Simulation summary

crystal; symmetry; functional; remark; specific surface energy [J/m²]
orthorhombic Ag₂CdGeS₄(310) surface; Pna2₁; DFT (r2SCAN); perhaps lowered by a distortion; 0.33
trigonal K₄Hf₅O₁₂(10-12) surface; P-3m1; r2SCAN+rVV10; -; 1.25